Compound; System; Theory; Remark; Result
gaseous SiBr(NMe2); name: bromo(dimethylamido)silicon; B2GP-PLYP-D3(BJ)//ωB97X-D3(BJ); not checked against measurements; "ionization energy without geometry relaxation 8.83 eV; first adiabatic ionization energy 8.35 eV; adiabatic electron affinity (EA_a) 0.38 eV; VDE of the anion 1.26 eV"
tetragonal strontium titanate; Al-on-Ti substitution, charge +1, spin 1, about C1 symmetry, nucleus: O with 1 Al at 1.89 Å, 1 Ti at 1.95 Å and 3 Sr at 2.77 to 2.82 Å, 2.61 Å from the atom with the most spin; PBEsol on HSE06 geometries; some of the distortion may be the host's own; "isotropic ¹⁷O HFCC -5.95 MHz; b(¹⁷O) in A∥ = a + 2b 6.71 MHz; ¹⁷O NQCC -0.49 MHz; atomic spin population (Voronoi partitioning) 0.170 electrons"